Computed values

ωB97M-V//ωB97X-D3(BJ) gives the gas-phase ion-pair formation e⁻ + GeMeF → GeMe⁺ + F⁻ + e⁻ (remark: not checked against measurements) a thermochemical threshold at 0 K of 9.01 eV. PBE0-D3(BJ)//ωB97X-D3(BJ) predicts that the gas-phase dissociative electron attachment e⁻ + Si(O)MeCl → SiMeCl + O⁻ (remark: not checked against measurements) has a thermochemical threshold at 0 K of 4.65 eV. ωB97M-V//ωB97X-D3(BJ) gives the gas-phase electron–SnF(OH)₃ collision process yielding the Sn(OH)₃⁺ fragment ion, a neutral F atom and 2 free electrons (remark: not checked against measurements) a thermochemical threshold at 0 K of 12.86 eV. CCSD(T)//ωB97X-D3(BJ) gives the gas-phase dissociative electron attachment e⁻ + AsCl2(SMe) → AsCl2 + SMe⁻ (remark: not checked against measurements) a thermochemical threshold at 0 K of 0.69 eV. r2SCAN-D4//ωB97X-D3(BJ) gives the process ZrCl₃(NC₄H₈)(g) + e⁻ → ZrCl₃(g) + NC₄H₈⁺(g, rearranged) + 2e⁻ (ligand: pyrrolidino) (remark: not checked against measurements) a thermochemical threshold at 0 K of 9.04 eV. ωB97M-V//ωB97X-D3(BJ) gives the gas-phase DEA reaction AlOCl₂ + e⁻ → AlCl₂⁻ + O (remark: not checked against measurements) a thermochemical threshold at 0 K of 2.22 eV. CCSD(T)//ωB97X-D3(BJ) gives the dissociation of an isolated MoOCl(NH₂) molecule into MoCl(NH₂) and O⁻ upon capture of a free electron (remark: not checked against measurements; some of this molecule's thresholds have a large triples correction; a ground state's spin is unsure) a thermochemical threshold at 0 K of 5.21 eV. r2SCAN-D4//ωB97X-D3(BJ) predicts that the gas-phase dissociative electron attachment e⁻ + Mo(NtBu)2F2 → Mo(NtBu)F2 + NtBu⁻ (remark: not checked against measurements; the double hybrid and the other functionals disagree) has a thermochemical threshold at 0 K of 4.33 eV.